Calculations on Sn₂InLu (P4/mmm) with r2SCAN+rVV10 yield a flat-surface absorptance averaged over the solar spectrum of 23 %, a localized surface plasmon resonance quality factor −ε1/ε2 at 633 nm of 0.81, a spectral reflectance at 633 nm of 73 %, a visible light transmittance of a film 10 nm thick of 17 %, a polarization contrast in reflectance at 633 nm of 10 points and a mean interband contribution to Im ε between 800 and 2500 nm of 49.5.
Calculations on Li2PtSi (F-43m) with r²SCAN yield a flat-surface absorptance averaged over the solar spectrum of 19 %, a localized surface plasmon resonance quality factor −ε1/ε2 at 633 nm of 4.16, a spectral reflectance at 633 nm of 89 %, a visible light transmittance of a film 10 nm thick of 63 %, a polarization contrast in reflectance at 633 nm of 0 points and an Ep,mid/Ep,max of the three principal plasma energies of 1.
Calculations on ZrCuS₂ (P3m1) with r²SCAN yield a flat-surface absorptance averaged over the solar spectrum of 65 %, a localized surface plasmon resonance quality factor −ε1/ε2 at 633 nm of 0.00, a spectral reflectance at 633 nm of 31 %, a visible light transmittance of a film 10 nm thick of 51 %, a polarization contrast in reflectance at 633 nm of 2 points and an Ep,mid/Ep,max of the three principal plasma energies of 1.
Calculations on SnSbTe (P3m1) (wavelength: 300, thickness: 10) with PBEsol yield a flat-surface absorptance averaged over the solar spectrum of 25 %, a visible light transmittance of a film 10 nm thick of 12 %, an energy width of the hyperbolic regime of 0.00 eV and a polarization contrast in reflectance at 300 nm of 1 points.